LDA (VWN) gives trigonal Pd$_3$AgAuIn (#156) a density of states within about 0.2 eV of the Fermi level of 0.365 states/eV per atom. revPBE+D3(BJ) gives hcp Ag (#194) (-2% equibiaxial strain in (0001)) a density of states within about 0.2 eV of the Fermi level of 0.280 states/eV per atom, a mean Fermi velocity of 13.48 10⁵ m/s and a mean in-plane stress, positive in tension of -4.893 GPa. r²SCAN predicts that orthorhombic Ti$_2$TaPd$_3$Si$_3$ (#38) ([010]–[100] shear strain: +3%) has a density of states within about 0.2 eV of the Fermi level of 0.443 states/eV per atom, an energy relative to the unstrained cell of 5.181 meV/atom and a shear stress of 3.720 GPa. GGA-PBE predicts that InB4N4P (R3m) has a density of states within about 0.2 eV of the Fermi level of 0.123 states/eV per atom. r²SCAN predicts that tetragonal Hf$_2$NbMo$_2$C$_5$ (#139) (fixed Ta$_2$NbMo$_2$C$_5$ cell) has a density of states within about 0.2 eV of the Fermi level of 0.358 states/eV per atom. DFT-LDA predicts that rhombohedral NaVS$_2$ (#160) has a density of states within about 0.2 eV of the Fermi level of 1.093 states/eV per atom, a mean Fermi velocity of 0.833 10⁵ m/s, a spin polarisation near the Fermi level of 94.63 % and a largest spin moment on one atom of 1.755 μB. vdW-DF-C09 gives FeB4 (Pnnm) (-1.5% biaxial strain in the (010) plane) a density of states within about 0.2 eV of the Fermi level of 0.304 states/eV per atom. GGA-PBEsol predicts that trigonal MnCr$_2$CoGe$_2$ (#156) (remark: not the ground state) has a density of states within about 0.2 eV of the Fermi level of 0.865 states/eV per atom, a spin polarisation near the Fermi level of 15.48 % and a largest spin moment on one atom of 2.133 μB. GGA-PBEsol predicts that Ti$_2$CGe MAX phase (uniaxial strain ε = +3% along [0001]) (remark: doubtful) has a density of states within about 0.2 eV of the Fermi level of 0.388 states/eV per atom. optB88-vdW gives Ca₂TiMoO₆ (Fm3̄m) a density of states within about 0.2 eV of the Fermi level of 0.333 states/eV per atom. LDA+SOC gives ZrRu3C (Pm-3m) (+4.5% shear strain between [001] and [110]) a density of states within about 0.2 eV of the Fermi level of 0.323 states/eV per atom. GGA-PBEsol gives Al3FeCo2Ni2 (I4mm) a density of states within about 0.2 eV of the Fermi level of 0.574 states/eV per atom, a spin polarisation near the Fermi level of -23.44 % and a largest spin moment on one atom of 2.762 μB. GGA-PBEsol predicts that orthorhombic Nb$_2$Ru$_4$CuAl$_3$ (#38) (-0.8% equibiaxial strain in (010)) has a density of states within about 0.2 eV of the Fermi level of 0.542 states/eV per atom, an energy relative to the unstrained cell of 2.094 meV/atom and a mean in-plane stress, positive in tension of -2.861 GPa. GGA-PBEsol predicts that westerveldite (FeAs) (+0.8% equibiaxial strain in (001)) (remark: doubtful) has a density of states within about 0.2 eV of the Fermi level of 0.357 states/eV per atom. PBE+D3(BJ) predicts that orthorhombic CaCdZn (#46) (+3% equibiaxial strain in (001)) has a density of states within about 0.2 eV of the Fermi level of 0.607 states/eV per atom. optB88-vdW gives trigonal TaMoSTe$_3$ (#156) (uniaxial strain ε = -2.4% along [1$\bar{1}$00]) a density of states within about 0.2 eV of the Fermi level of 0.587 states/eV per atom, an energy relative to the unstrained cell of 5.649 meV/atom and a uniaxial stress, positive in tension of -2.943 GPa. revTPSS gives orthorhombic GaAlNAs (#25) (remark: doubtful) a density of states within about 0.2 eV of the Fermi level of 0.124 states/eV per atom. r²SCAN gives TaMo3 (R-3m) a density of states within about 0.2 eV of the Fermi level of 0.423 states/eV per atom and a mean Fermi velocity of 7.758 10⁵ m/s. r²SCAN predicts that hexagonal close-packed Lu (+2% equibiaxial strain in (0001)) has a density of states within about 0.2 eV of the Fermi level of 1.671 states/eV per atom, a mean Fermi velocity of 3.021 10⁵ m/s, an energy relative to the unstrained cell of 6.309 meV/atom and a mean in-plane stress, positive in tension of 2.105 GPa. r²SCAN predicts that tetragonal TiCoNiGa (#99) has a density of states within about 0.2 eV of the Fermi level of 0.424 states/eV per atom, a mean Fermi velocity of 4.012 10⁵ m/s, a spin polarisation near the Fermi level of 26.81 % and a largest spin moment on one atom of 1.297 μB. DFT-LDA gives orthorhombic Re$_3$B (#63) (-0.75% equibiaxial strain in (001)) a density of states within about 0.2 eV of the Fermi level of 0.556 states/eV per atom, an energy relative to the unstrained cell of 2.563 meV/atom and a mean in-plane stress, positive in tension of -4.621 GPa. GGA-PBE predicts that monoclinic PtNi$_3$Ge$_2$Si$_2$ (#6) (-0.5% equibiaxial strain in (001)) has a density of states within about 0.2 eV of the Fermi level of 0.342 states/eV per atom, an energy relative to the unstrained cell of 0.485 meV/atom and a mean in-plane stress, positive in tension of -1.045 GPa. GGA-PBE predicts that monoclinic Ti$_2$PtNiSi$_4$ (#6) (-0.8% equibiaxial strain in (001)) has a density of states within about 0.2 eV of the Fermi level of 0.385 states/eV per atom, an energy relative to the unstrained cell of 1.349 meV/atom and a mean in-plane stress, positive in tension of -1.483 GPa. GGA-PBEsol predicts that a sheet of MoZrTaTe6 has a density of states within about 0.2 eV of the Fermi level of 0.598 states/eV per atom and a largest spin moment on one atom of 0.000 μB.